First-principles data

Task: estimate the HSE06, on the structure from r²SCAN result for ordered Ge0.3125Si0.6875 (space group P1, #1).
Answer: electronic permittivity in HSE06 12.00

Q: What does HSE06, on the structure from r²SCAN+U give for SrNiTeO6 (space group P312, #149)?
A: The electronic permittivity in HSE06 is 4.28.